| Formula | Space group | Case | Method | Remark | Density of states within about 0.2 eV of the Fermi energy [states/eV per atom] |
|---|---|---|---|---|---|
| ordered Sn₀.₅Si₀.₁₂₅Ge₀.₃₇₅ | P3m1, No. 156 | (0001) in-plane biaxial strain of +1.5% | PBE+rVV10L | - | 0.106 |
| ordered TiSi₀.₅Ge₀.₅ | P-6m2, No. 187 | - | rev-vdW-DF2 | doubtful | 0.454 |